Calculated properties

compound & space group & case & theory & remark & surface energy γ [J m-2] \\
\hline
AsGaO$_{6}$Sn & P312 & (11$\bar{2}$0) slab & r2SCAN meta-GGA & - & 1.33 \\
Ag6Sn3Ge4Si3P12 & R3 & (0001) surface & r2SCAN+rVV10 & may be polar & 1.06 \\
chalcopyrite zinc tin diarsenide & I$\bar{4}$2d & (103) slab & r2SCAN meta-GGA & - & 0.76 \\
Bi$_{7}$Mo$_{4}$O$_{24}$Y & P1 & (1$\bar{3}$1) slab & r2SCAN meta-GGA & - & 0.55 \\